Computed values

According to Meep, on r2SCAN, orthorhombic MnAlB (#63) has a photomask dense-line image contrast of 93.0 % and a mask ΔBF between two pitches of 8.2 nm.

At the r2SCAN+rVV10 level, monoclinic KNaSi₂O₅ (#14) shows a mass density of 2.76 g cm⁻³, a formation energy ΔEcp relative to the most competing phases of -10 meV/atom and a cohesive energy (E_coh) of 5.66 eV atom⁻¹.

At the r2SCAN meta-GGA level, rhombohedral Sc₄Ru₅In (#166) shows a rigidity modulus of 70 GPa and a Young's modulus (Y) of 183 GPa.

At the evGW0 from r2SCAN level, cubic CdIr₂Se₄ (#227) shows a minimum direct band gap (evGW0) of 1.60 eV.

At the r2SCAN meta-GGA level, the (001) surface of Hf2Zr2CuAu (P4/mmm) shows a surface energy σ of 1.61 J m-2.

At the Boltzmann equation in r2SCAN level, tetragonal ZnGe₅As₂ (#115) (temperature: 150) shows a r2SCAN BTE mode-averaged phonon linewidth normalized by frequency at 150 K of 0.24 % and a proportion of κL due to wave-like phonon tunnelling at 150 K (Boltzmann equation, r2SCAN) of 0.09 %.

At the r2SCAN meta-GGA level, hexagonal Re₆RuC (#187) shows a compression modulus of 392 GPa.

According to r2SCAN+rVV10, monoclinic CsKIn₂Sb₈ (#3) has a mass density of 4.95 g cm⁻³, a formation energy ΔEcp relative to the most competing phases of 46 meV/atom and a cohesive energy (E_coh) of 2.71 eV atom⁻¹.

At the r2SCAN meta-GGA level, the (201) surface of Hf6InSb (Pm-3) shows a surface energy σ of 1.69 J m-2.

According to phonons at Γ and the response to a field (r2SCAN), Lu3YC3 (R3c) (temperature: 600, bands: hse06, carriers: holes, doping: 19) has a static dielectric constant used in AMSET of 60.2 and an effective polar optical phonon energy of 40 meV.

At the r2SCAN+rVV10 level, NaLiIn2Se2S2 (P-3m1) shows a mass density of 4.72 g cm⁻³ and a cohesive energy (E_coh) of 3.48 eV atom⁻¹.

According to r2SCAN+rVV10, tetragonal AgCd₂InS₄ (#82) has a calculated band gap Eg of 1.05 eV.